α-cristobalite SiO2(101) with 4.9 NH2 per nm², reaction N-H* + WF6 → N-WF5* + HF (first ligand exchange), 1.63 nm² cell / r2SCAN+rVV10 (remark: the surface is metastable, as it has a lower form) / change in slab dipole per cell along the outward normal from before to after the step, once any volatile product has left: -0.79 e Å
otherwise hydrogen-terminated Si(110) surface, reaction BH2* + H* → BH* + H2(g) (elimination from an adsorbed fragment; the group's H leaves with the other site's H) at two bonded surface atoms (Ge-BH2 and Ge-H), simulation cell of area 1.25 nm² / r2SCAN+rVV10 / change in slab dipole per cell along the outward normal from before to after the step, once any volatile product has left: -0.02 e Å
Ge(111):H (1 H per top Ge), etch step (*Ge)SiHCl2 + HCl(g) → *GeH + SiHCl3(g) (HCl breaking the last Si-Ge back bond), in-plane cell area of 1.25 nm² / r2SCAN+rVV10 / transition-state shift in the cell's outward dipole moment, referenced to the surface before the step: -0.36 e Å / Hirshfeld charge of the reacting Ge in the TS: 0.07 e / Hirshfeld charge of the reacting Si in the TS: 0.29 e / Hirshfeld charge of the reacting Cl in the TS: -0.24 e / Hirshfeld charge of the reacting H in the TS: -0.04 e / dipole moment change Δμz per cell (z pointing out of the surface, after minus before the step, any volatile product removed): 0.15 e Å